First-principles data

crystal	case	method	remark	quadrupole coupling C_Q of ¹⁷O [MHz]
amorphous InGaZnO₄	O atom (bonded to 1 Ga and 2 Zn; to 2 Ga and 2 Zn without the defect; 3.92 Å from the defect) at an O vacancy holding one H (charge -1; as H on metal; the missing O was bonded to 1 In, 2 Ga and 1 Zn; nearest metals Ga at 1.8 Å, Ga at 2.1 Å, In at 2.3 Å, Zn at 2.4 Å and In at 3.7 Å)	HSE06 on r²SCAN geometries	such values missed their lab check; a learned potential made the glass; metals trap two of the electrons, and in HSE06 such forms are almost never as stable as charge +1	3.97